Simulation summary

Zinc on the selenium site (ZnSe) in ordered Mg₀.₅Zn₀.₅Se (P4̄m2, tetragonal) (growth conditions giving the lowest defect formation energy) was studied in r²SCAN+rVV10 with HSE06 band edges (remark: further charges may be stable), where its defect formation energy ΔHD,q (q = -2, EF = EV) equals 9.35 eV.